- Tl4ZrS4 in C2/m, Zn substituting for Tl (4-fold site), 1 in 12: optPBE-vdW calculated HOMO-LUMO energy gap ΔEHL 0.000 eV
- La2FeAlO6 in R-3: r2SCAN (remark: not the ground state) a 5.488 Å, lattice parameter c 13.28 Å
- GaAu, thin film exposing the (10-10) face, about 10 Å thick, with indium in place of the outermost gallium: HSE06 electron work function 4.1 eV
- ZrSc5N6 in C2/m: HSE06 density of states within about 0.4 eV of the Fermi energy 0.107 states/eV per atom
- GaSc3YN5 in Imm2: r2SCAN V/N 12 A^3/atom
- Ag2Au6Ge in Cmmm: PBEsol V/N 17 A^3/atom
- Ni2RuW2Si4 in P3m1: WC (remark: doubtful: it includes the strain energy of another functional's geometry) formation energy per atom -0.1 eV per atom
- E-phase NiTiSi, point defect Ni_{Si}^{×}, cell size N_atoms = 24: r2SCAN density of states within about 0.4 eV of the Fermi energy 0.641 states/eV per atom
- InAu2La in P6_3/mmc, (10-10)-oriented surface, 12.5-Å-thick slab: r2SCAN+D4+SOC density of states within about 0.2 eV of the Fermi energy 0.597 states/eV per atom
- Pt3RuY4 in P4/mmm, point defect V_{Pt}^{×} (site 1 of 2), cell size N_atoms = 32: r2SCAN+SOC density of states within about 0.4 eV of the Fermi energy 0.452 states/eV per atom
- Zr8C5N3 in R-3m, point defect B_{C} (site 2 of 3), on 1 of 10 sublattice sites: r2SCAN+SOC substitutional energy 1.0 eV
- Na2AgCl3 in I4/mmm, neutral Na vacancy, 30-atom cell: HSE06 (remark: doubtful: a hybrid seldom loses a moment, so this one has probably kept a false state from its start) calculated largest Eg near the Fermi energy 3.811 eV, calculated HOMO-LUMO energy gap ΔEHL 0.000 eV, net μ_spin per cell 0.000 Bohr magnetons, largest single-site spin moment (m_max) 0.000 Bohr magnetons